## Al4C2Ge [R3m]
PBE results
mean atomic volume: 14.6 Å3/atom

## InGaAl2N4 [P3m1], +2% biaxial strain in the (0001) plane, other dimensions held
PBE results
me*: 0.17 m_0

## Al2AsSb [P3m1]
PET-OMat-S+D3(BJ) (machine-learned potential) results
elastic tensor component C44: 28.39 GPa
Voigt-Reuss-Hill Poisson ratio ν_VRH: 0.279
Vickers hardness HV from an empirical formula: 4.791 GPa
isotropic aggregate VP: 5.074 km s⁻¹
transverse wave speed cT in a polycrystalline solid: 2.809 km s⁻¹
θD from elastic constants: 315.0 K

## CuCr4VS8 [F-43m]
SevenNet-l3i5 (machine-learned potential) results
remark: not the ground state
wavenumber of the lowest-lying optical phonon at the Brillouin zone centre (negative if imaginary): 112.2 cm-1